Calculated properties

- Al7AgSr2 (space group P-4m2): r2SCAN principal component of the electric field gradient at the strontium site 1.65 ×10²¹ V/m², electric field gradient asymmetry η at the strontium nucleus 0.81, absolute value of eQV_zz/h at the strontium nucleus 12.2 MHz, highest ν_NQR(Sr) 1.92 MHz, principal component of the electric field gradient at the silver site -4.19 ×10²¹ V/m², electric field gradient asymmetry η at the silver nucleus 0.00